{"compound": "(01-12)-oriented ruthenium surface", "space_group": "P63/mmc", "system": "slab t = 15.8 Å, (1×1) relaxed, layer spacing at cut d = 0.53 Å, Ru site 2.46 Å below top atom", "method": "r²SCAN", "z − z_bulk (z along the outward surface normal) [Å]": 0.02, "lateral atomic relaxation from the bulk-truncated position [Å]": 0.01, "Bader charge [e]": 0.09, "minimum Ru-Ru distance [Å]": 2.477}
{"compound": "cobalt disilicide", "system": "B step (close-packed, with a triangular microfacet) on the (111) surface, fluorite-type, no reconstruction, one-trilayer-high step from the (331) vicinal surface, 7.6 Å wide terraces with full Si-Co-Si termination, edge termination ranked third in stability by PBEsol at the midpoint of the chemical potential range, minimum coordination number 4 (on Co), Si-deficient by 1 atom per period with respect to the crystal and its terraces, at the Co site with coordination number 6 within 2.76 Å", "method": "GGA-PBEsol", "atomic shift from the bulk-truncated position perpendicular to the vicinal plane (positive toward the vacuum) [Å]": 0.05, "average bond length change relative to bulk [%]": 0.2, "ε_d − E_F (occupied states only) [eV]": -1.96}
{"compound": "tungsten disilicide", "system": "step along [1-11] on the (110) surface, C11b structure, unreconstructed, one layer high, from the vicinal (2 1 -1) surface with terraces 5.9 Å wide, second lowest-energy edge termination in PBEsol at midway chemical potentials, whose least coordinated atom is Si with 5 neighbours, with 1 more Si atom per period than the crystal and its terraces would have, for the W atom with 8 neighbours within 3.13 Å", "method": "GGA-PBEsol", "atomic shift from the bulk-truncated position perpendicular to the vicinal plane (positive toward the vacuum) [Å]": -0.16, "average bond length change relative to bulk [%]": -1.7, "ε_d − E_F (occupied states only) [eV]": -2.45}
{"compound": "MoSi2", "system": "step along [001] on the (110) surface, C11b structure, unreconstructed, one layer high, from the vicinal (320) surface with terraces 11.3 Å wide, mean over the Si atoms with 6 neighbours within 3.13 Å", "method": "GGA-PBEsol", "atomic shift from the bulk-truncated position perpendicular to the vicinal plane (positive toward the vacuum) [Å]": 0.00, "average bond length change relative to bulk [%]": -0.4}
{"compound": "ruthenium aluminide", "space_group": "Pm-3m", "system": "step along [010] on the Al-ended (100) surface, one-layer step without reconstruction, taken from a (401) vicinal with 11.9 Å terraces, most stable PBEsol edge at the centre of the chemical potential window, lowest coordination at Al (CN 6), 0.5 more Al per period along the step than bulk and terraces account for, reported for the Al atom of CN 12, counting neighbours out to 3.09 Å", "method": "GGA-PBEsol", "atomic shift from the bulk-truncated position perpendicular to the vicinal plane (positive toward the vacuum) [Å]": -0.06, "average bond length change relative to bulk [%]": -1.1}
{"compound": "(100)-oriented diplatinum silicide surface", "space_group": "I4/mmm", "system": "15.8 Å thick slab, relaxed (1×1) surface cell, cleaved between planes 1.97 Å apart, both surfaces terminated by Pt and Si, Si atom 1.95 Å below the topmost atom", "method": "r²SCAN", "z − z_bulk (z along the outward surface normal) [Å]": 0.10, "lateral atomic relaxation from the bulk-truncated position [Å]": 0.00, "Bader charge [e]": 1.60, "nearest Si–Pt separation [Å]": 2.436}
{"compound": "tungsten", "space_group": "Im-3m", "system": "step along [1-11] on the (110) surface, unreconstructed monolayer-high step modeled by a (4 3 -1) vicinal slab with 9.0 Å terraces, at the W site having 12 neighbors within a radius of 3.28 Å", "method": "GGA-PBEsol", "atomic shift from the bulk-truncated position perpendicular to the vicinal plane (positive toward the vacuum) [Å]": 0.05, "average bond length change relative to bulk [%]": -0.2, "ε_d − E_F (occupied states only) [eV]": -2.65}
{"compound": "(311)-oriented titanium nitride surface", "space_group": "Fm-3m", "system": "Ti termination, N site 0.40 Å deeper than the outermost atom, 15.3 Å slab with N-terminated back face, cleaved at a 0.64 Å interplanar gap, geometry optimized with 1×1 periodicity", "method": "r²SCAN", "remark": "r2SCAN probably overstates the clean faces' magnetism", "z − z_bulk (z along the outward surface normal) [Å]": 0.06, "lateral atomic relaxation from the bulk-truncated position [Å]": 0.01, "Bader charge [e]": -1.80, "nearest N–Ti separation [Å]": 1.996, "site-resolved magnetic moment [μ_B]": 0.02}